Within LAK ΔSCF on r2SCAN geometries, the O atom (of those within 4 Å) whose 1s level changes most at an O vacancy (charge +2) in In-Zn-O in the amorphous phase (In:Zn at. ratio 1:3) (remark: not checked against measurements; a learned potential made the glass; some sites include a lasting rearrangement of the glass) is found to have a scatter (1σ) of the core-level O 1s binding-energy shift (over 16 sites) of 0.40 eV.
Within r2SCAN ΔSCF, the O atom (of those within 4 Å) whose 1s level changes most at an O vacancy (charge +2) in a-InGaZnO (In:Ga:Zn = 10:1:1) (remark: not checked against measurements; a learned potential made the glass; some sites aren't minima in HSE06; some sites include a lasting rearrangement of the glass) is found to have a scatter (1σ) of the core-level O 1s binding-energy shift (over 16 sites) of 0.34 eV.
Within r2SCAN ΔSCF, the O atom (of those within 4 Å) whose 1s level changes most at interstitial H (charge -1) in a-InGaZnO (In:Ga:Zn = 1:1:2) (remark: not checked against measurements; a learned potential made the glass; some sites include a lasting rearrangement of the glass; most sites probably have a lower form) is found to have a scatter (1σ) of the core-level O 1s binding-energy shift (over 21 sites) of 0.34 eV.
The O atom (of those within 4 Å) whose 1s level changes most at an O vacancy (charge +2) in amorphous In-Ga-Zn oxide (In:Ga:Zn = 1:4:1) was studied in HSE06 ΔSCF on r2SCAN geometries (remark: not checked against measurements; a learned potential made the glass; some sites include a lasting rearrangement of the glass), where its scatter (1σ) of the core-level O 1s binding-energy shift (over 8 sites) equals 0.61 eV.
Within LAK ΔSCF on r2SCAN geometries, a hydroxyl's O at interstitial H (charge +1) in In-Zn-O in the amorphous phase (In:Zn at. ratio 1:1) (remark: a learned potential made the glass; some sites aren't minima in HSE06; most sites include a lasting rearrangement of the glass) is found to have a scatter (1σ) of the core-level O 1s binding-energy shift (over 15 sites) of 0.50 eV.
The O atom (of those within 4 Å) whose 1s level changes most at an O vacancy (charge +2) in reduced-density amorphous InGaZnO4 (ρ = 4.75 g cm⁻³) was studied in r2SCAN ΔSCF (remark: not checked against measurements; a learned potential made the glass; some sites aren't minima in HSE06; some sites include a lasting rearrangement of the glass), where its scatter (1σ) of the core-level O 1s binding-energy shift (over 31 sites) equals 0.36 eV.
The O atom (of those within 4 Å) whose 1s level changes most at an O vacancy holding one H (charge +1) in amorphous Ga-Zn oxide (Ga:Zn = 1:5) was studied in LAK ΔSCF on r2SCAN geometries (remark: not checked against measurements; a learned potential made the glass; some sites include a lasting rearrangement of the glass), where its scatter (1σ) of the core-level O 1s binding-energy shift (over 6 sites) equals 0.56 eV.
Within LAK ΔSCF on r2SCAN geometries, the O atom (of those within 4 Å) whose 1s level changes most at interstitial H (charge -1) in amorphous In-Ga-Zn oxide (In:Ga:Zn = 1:1:4) (remark: not checked against measurements; a learned potential made the glass; some sites include a lasting rearrangement of the glass; most sites probably have a lower form) is found to have a scatter (1σ) of the core-level O 1s binding-energy shift (over 16 sites) of 0.56 eV.
The O atom (of those within 4 Å) whose 1s level changes most at an O vacancy holding one H (charge +1) in amorphous Ga2O3 was studied in HSE06 ΔSCF on r2SCAN geometries (remark: not checked against measurements; a learned potential made the glass; some sites include a lasting rearrangement of the glass), where its scatter (1σ) of the core-level O 1s binding-energy shift (over 12 sites) equals 0.55 eV.
Within HSE06 ΔSCF on r2SCAN geometries, the O atom (of those within 4 Å) whose 1s level changes most at an O vacancy (charge +2) in a-InGaZnO (In:Ga:Zn = 2:1:3) (remark: not checked against measurements; a learned potential made the glass; some sites include a lasting rearrangement of the glass) is found to have a scatter (1σ) of the core-level O 1s binding-energy shift (over 8 sites) of 0.49 eV.
Within HSE06 ΔSCF on r2SCAN geometries, the O atom (of those within 4 Å) whose 1s level changes most at an O vacancy holding one H (charge +1) in Ga-Zn-O in the amorphous phase (Ga:Zn at. ratio 5:1) (remark: not checked against measurements; a learned potential made the glass; some sites include a lasting rearrangement of the glass) is found to have a scatter (1σ) of the core-level O 1s binding-energy shift (over 6 sites) of 0.69 eV.
Within r2SCAN ΔSCF, the O atom (of those within 4 Å) whose 1s level changes most at an O vacancy holding one H (charge +1) in a-InGaZnO (In:Ga:Zn = 1:3:6) (remark: not checked against measurements; a learned potential made the glass; some sites include a lasting rearrangement of the glass) is found to have a scatter (1σ) of the core-level O 1s binding-energy shift (over 12 sites) of 0.42 eV.
Within HSE06 ΔSCF on r2SCAN geometries, the O atom (of those within 4 Å) whose 1s level changes most at an O vacancy (charge +2) in a-InGaZnO (In:Ga:Zn = 3:1:1) (remark: not checked against measurements; a learned potential made the glass; some sites aren't minima in HSE06; some sites include a lasting rearrangement of the glass) is found to have a scatter (1σ) of the core-level O 1s binding-energy shift (over 16 sites) of 0.39 eV.
The O atom (of those within 4 Å) whose 1s level changes most at an O vacancy (charge +2) in a-InGaZnO (In:Ga:Zn = 5:1:3) was studied in HSE06 ΔSCF on r2SCAN geometries (remark: not checked against measurements; a learned potential made the glass; some sites aren't minima in HSE06; some sites include a lasting rearrangement of the glass), where its scatter (1σ) of the core-level O 1s binding-energy shift (over 16 sites) equals 0.34 eV.
A hydroxyl's O at interstitial H (charge -1; with two electrons trapped on metals) in amorphous In-Ga-Zn oxide (In:Ga:Zn = 3:2:1) was studied in LAK ΔSCF on r2SCAN geometries (remark: a learned potential made the glass; some sites may ionize in a larger cell; some sites include a lasting rearrangement of the glass; most sites are probably less stable than at charge +1), where its scatter (1σ) of the core-level O 1s binding-energy shift (over 8 sites) equals 0.30 eV.
Within LAK ΔSCF on r2SCAN geometries, a hydroxyl's O at interstitial H (charge -1; with two electrons trapped on metals) in Ga-Zn-O in the amorphous phase (Ga:Zn at. ratio 2:1) (remark: a learned potential made the glass; most sites include a lasting rearrangement of the glass; most sites are probably less stable than at charge +1) is found to have a scatter (1σ) of the core-level O 1s binding-energy shift (over 6 sites) of 0.50 eV.
A hydroxyl's O at interstitial H (charge -1; with two electrons trapped on metals) in amorphous In-Ga-Zn oxide (In:Ga:Zn = 4:2:3) was studied in HSE06 ΔSCF on r2SCAN geometries (remark: a learned potential made the glass; most sites may ionize in a larger cell; some sites include a lasting rearrangement of the glass; most sites are probably less stable than at charge +1), where its scatter (1σ) of the core-level O 1s binding-energy shift (over 23 sites) equals 0.40 eV.